Computed values

We ran r2SCAN+D4 on the (10-13) surface of ScI2 (P-3m1) and found that its surface energy σ is 0.2 J m-2. When Cs1 Ir4 Pr3 Ru4 Si6 Sn2 (P-4m2) is calculated with r2SCAN meta-GGA, the formation energy is -0.8 eV/atom. We ran r2SCAN meta-GGA on Cu8Cd3AlSn3MoSe12S4 (Pm) and found that its V/N is 23 Å3/atom. We ran HSE06 hybrid DFT on zinc-blende GeSi and found that its theoretical Eg^dir is 2.62 eV. When CaBi2O6 (P42/mnm) is calculated with r2SCAN meta-GGA, the formation energy is -1.5 eV/atom. When a (100) slab of Ag1 Au2 In1 O6 Sc2 (C2/m) is calculated with r2SCAN meta-GGA, the surface energy σ is 0.8 J m-2. When Ga5 In1 N4 O3 (P63/mmc) is calculated with HSE06 hybrid DFT, the theoretical bandgap energy is 2.2 eV. We ran r2SCAN meta-GGA on As3 Co2 Mg4 P3 Rh5 (P4/mmm) and found that its net magnetization is 0.0 Bohr magnetons per atom. We ran r2SCAN meta-GGA on Cl1 F1 K1 N1 Sr2 (P3m1) and found that its net magnetization is 0.0 Bohr magnetons per atom. We ran r2SCAN meta-GGA on ScFe6Sn5Ge (P-6m2) and found that its theoretical bandgap energy is 0.0 eV. Experimentally, SnO (P4/nmm) has a density of 6.45 g/cm³ (given as specific gravity) and a cohesive energy of 837.1 kJ/mol (atomisation enthalpy at 298 K). We ran r2SCAN meta-GGA on α-SnO (P4/nmm) and found that its crystal density is 6.25 g/cm³, its energy relative to the most stable decomposition products is 41 meV per atom and its cohesive energy per atom is 4.41 eV/atom. We ran r2SCAN meta-GGA on KLiTlGaF6 (F-43m) and found that its shear elastic modulus is 22 GPa and its Young's modulus is 58 GPa. When SrNb6O16 (strontium niobium oxide) (Amm2) is calculated with HSE06 hybrid DFT, the theoretical Eg^dir is 3.80 eV and the theoretical SOC-corrected band gap is 3.14 eV. We ran the study of doping limits (r2SCAN, against HSE06's band edges) on Cs1 F1 Rb2 Se1 (Pna21) and found that its n-type doping limit below the CBM is -0.19 eV. When GaTe (gallium telluride) (R3m) is calculated with r2SCAN meta-GGA, the shear elastic modulus is 13 GPa and the Young's modulus is 31 GPa. When Ag4 Cd8 In4 Se15 Te1 (Pm) is calculated with HSEsol, the net magnetization is 0.0 Bohr magnetons per atom.